Simulation summary

| Compound | Symmetry | Functional | Remark | Net moment [μB per atom] |
|---|---|---|---|---|
| NaBa7Nb4V4O24 | Cm | HSE06 | - | 0.07 |
| In31RuTe16S32 | Cm | r2SCAN+rVV10 | the magnetic order is undecided | 0.01 |
| Sr2ScIrO6 | C2/m | r2SCAN | - | 0.20 |
| alpha-TeO2 | P41212 | HSEsol | - | 0.00 |